First-principles data

tetragonal LaGdZn₂As₂O₂ (P4mm); DFT (r2SCAN); average volume per atom: 18.3 Å3/atom
Cs2EuSnCl6 (Fm-3m); r2SCAN+rVV10; formation energy per atom: -2.15 eV atom⁻¹